Computed values

We ran PBE on a neutral O_{i} center in In2AlGaO6 in R3 (40-atom supercell, referenced to the pure elements) (remark: doubtful: it includes the strain energy of another functional's geometry) and found that its E_form is 2.38 eV.
We ran vdW-DF2 on a neutral V_{La} center in KLaTi2O6 in P4/mmm (40-atom supercell, referenced to the pure elements) (remark: doubtful: it includes the strain energy of another functional's geometry) and found that its E_form is 12.02 eV.